SrPd$_{4}$Sn$_{2}$ (I4/mcm, no. 140) was studied in r2SCAN, where its heat of formation equals -0.68 eV/atom.
Within r2SCAN+rVV10, CsIrCl$_{6}$ (R$\bar{3}$m, no. 166) is found to have an unsigned on-site spin magnetic moment (Ir, w/ SOC) of 0.76 Bohr magnetons and a total spin moment M$_{spin}$ with spin–orbit coupling (SOC) of 1.68 μB per formula unit.
Sn-119 Moessbauer spectrometry of Y$_{2}$Al$_{3}$Sn (Pmm2, no. 25) was studied in r2SCAN, where its isomeric shift of Sn referred to CaSnO$_{3}$ or SnO$_{2}$ equals 1.63 mm/s, its tin quadrupole splitting Δ equals 0.36 mm/s, its V$_{zz}$(Sn) equals -4.29 ×10²¹ V/m² and its quadrupole asymmetry parameter for tin equals 0.16.
Within r2SCAN, Zr$_{3}$TaV$_{8}$ (R3m, no. 160) is found to have a minimum V–V interatomic distance of 2.54 angstrom, a closest Zr–V contact distance of 2.95 angstrom and a closest Ta–V contact distance of 2.96 angstrom.
Sr$_{2}$PdAu$_{3}$ (Pmm2, no. 25) was studied in r2SCAN, where its stiffness coefficient c$_{44}$ equals 13.6 GPa, its stiffness coefficient c$_{55}$ equals 20.5 GPa and its stiffness coefficient c$_{66}$ equals 21.9 GPa.
Hf$_{2}$WAu (P4/mmm, no. 123) was studied in r2SCAN, where its 5d-projected electron count per Hf site in the occupied bands equals 3.0, its normalized first moment of the occupied Hf 5d projected density of states about E$_{F}$ equals -2.31 eV, its 5d-projected electron count per W site in the occupied bands equals 5.2, its normalized first moment of the occupied W 5d projected density of states about E$_{F}$ equals -1.74 eV, its 5d-projected electron count per Au site in the occupied bands equals 9.5 and its normalized first moment of the occupied Au 5d projected density of states about E$_{F}$ equals -5.44 eV.
Within r2SCAN, CuMnSe$_{2}$ (P$\bar{4}$m2, no. 115) is found to have a cell volume per atom of 22.2 A^3/atom.
Within HSE06, Pb$_{2}$CuCl$_{6}$ (P2$_{1}$/c, no. 14) is found to have a calculated band gap of 2.66 eV.